ordered Zn0.375Cd0.625Se0.5Te0.5 (Cm); DFT (r2SCAN); formation enthalpy: -0.63 eV atom⁻¹
In2GaPBi2 (I-4m2); DFT (PBEsol); min. optical phonon freq. at Γ (imag. as negative): 26.44 cm^-1
Ag3 Bi2 Cu2 Ni1 (R3m); WC; average DOS within approximately ±0.2 eV of the Fermi level: 0.339 states/eV per atom
ordered In0.4Ga0.6P (Imm2); r²SCAN+D4; electron band mass: 0.12 m₀